rhombohedral ZnInGaO$_{4}$ (space group #160), Fe substituting for Zn, ordered approximant, q = +2 defect with 4 unpaired e⁻, 1E20 defects/cc, free-carrier scattering not included / HSE06 (partly with r2SCAN force constants) + T-matrix and Boltzmann transport (remark: the same calculation in r2SCAN missed its lab check on dopants that give free carriers; the defect's scattering is probably a little low; leaves out scattering by the defect's spin or reorientation; the real, disordered material conducts heat much less well) / average phonon-defect scattering rate at 0.5 THz: 0.026 ns⁻¹ / average phonon-defect scattering rate at 1.5 THz: 3.1 ns⁻¹